Simulation summary

Formula & Case & Theory & Remark & Spin-orbit correction to the optical mass of the rigid-band host at equal hole concentration [%] \\
\hline
GaAs (F-43m) with Si replacing 1.56% of the As atoms (3.4×10²⁰ cm⁻³) & periodically doped with neutral impurities, r2SCAN cell parameters from before doping & r2SCAN & the same calculation in HSE06 missed its lab check & 23 \\